Calculated properties

r²SCAN+rVV10 gives Ca4Li (R-3m) a formation energy from the elements of 0.05 eV atom⁻¹.
PBE predicts that Lu2Pd4ZnSn (I41/amd) has a formation energy from the elements of -0.80 eV atom⁻¹.
PBE predicts that IrYGe (P-6m2) has a formation energy from the elements of -0.81 eV atom⁻¹.
r²SCAN+rVV10 predicts that BeKF3 (P2_1) has a formation energy from the elements of -3.40 eV atom⁻¹.
PBE gives MnVH6 (F-43m) a formation energy from the elements of 0.09 eV atom⁻¹.
PBE predicts that ZrCaN2 (I4_1/amd) has a formation energy from the elements of -1.43 eV atom⁻¹.
r2SCAN gives SnFe2MnS6 (P-3m1) a formation energy from the elements of -0.62 eV atom⁻¹.
PBE predicts that LaKGeSe4 (P2_1) has a formation energy from the elements of -1.20 eV atom⁻¹.
r²SCAN+rVV10 predicts that RbErS2 (R-3m) has a formation energy from the elements of -2.18 eV atom⁻¹.
r2SCAN predicts that HgRb2F6 (I4/mmm) has a formation energy from the elements of -1.94 eV atom⁻¹.
r²SCAN+rVV10 gives EuPF6Cl (P4/nmm) a formation energy from the elements of -3.11 eV atom⁻¹.
r²SCAN+rVV10 predicts that CsPO2F2 (I4_1md) has a formation energy from the elements of -2.73 eV atom⁻¹.
r²SCAN+U+rVV10 gives Co3RhO8H4 (Pmc2_1) (spin-restricted) a formation energy from the elements of -1.10 eV atom⁻¹.
r²SCAN+rVV10 gives Bi3CaO4Cl3 (I4mm) a formation energy from the elements of -1.84 eV atom⁻¹.
r²SCAN+rVV10 predicts that ZnCu3S8 (R-3) has a formation energy from the elements of -0.28 eV atom⁻¹.
r²SCAN+rVV10 gives Ca2ScCAs (Pnma) a formation energy from the elements of -0.77 eV atom⁻¹.
PBE predicts that EuSe2 (I4/mcm) has a formation energy from the elements of -1.37 eV atom⁻¹.
HSE06+D3 gives Hg3S2 (P3_221) a formation energy from the elements of -0.17 eV atom⁻¹.
r2SCAN predicts that Sr3YV2O8 (P4mm) has a formation energy from the elements of -3.12 eV atom⁻¹.
HSE06+D3 predicts that NbBr5 (P-1) has a formation energy from the elements of -0.90 eV atom⁻¹. Measurements on NbBr5 (phase not stated) find a formation enthalpy of -556.4 kJ/mol, or -0.9611 eV/atom (298 K).
PBE gives HgPdGd (P-62m) a formation energy from the elements of -0.71 eV atom⁻¹.
PBE predicts that ZnCu2Ni (P4/mmm) has a formation energy from the elements of -0.12 eV atom⁻¹.
HSE06 gives α-GaPO4 a formation energy from the elements of -2.25 eV atom⁻¹. In the lab, it shows a formation enthalpy of -1413 kJ/mol, or -2.441 eV/atom (trigonal).
r2SCAN predicts that Cu2B2SeS3 (P222_1) has a formation energy from the elements of -0.37 eV atom⁻¹.
r2SCAN predicts that Pt6Rh3B (R3m) has a formation energy from the elements of -0.10 eV atom⁻¹.
r2SCAN gives Mg8Ce2As7 (R-3m) a formation energy from the elements of -0.99 eV atom⁻¹.
r2SCAN predicts that Cu3LaO4 (Pm-3n) has a formation energy from the elements of -1.58 eV atom⁻¹.
r2SCAN predicts that KAuO2 (I41/a) has a formation energy from the elements of -0.83 eV atom⁻¹.
PBE gives Os4UY3 (Im-3m) a formation energy from the elements of -0.08 eV atom⁻¹.
HSE06 predicts that BaLu2HfO6 (P21) has a formation energy from the elements of -3.46 eV atom⁻¹.
r²SCAN+U gives KMn4PCl6 (F-43m) a formation energy from the elements of -1.39 eV atom⁻¹.
r2SCAN predicts that Ni2Si3B (R3m) has a formation energy from the elements of -0.14 eV atom⁻¹.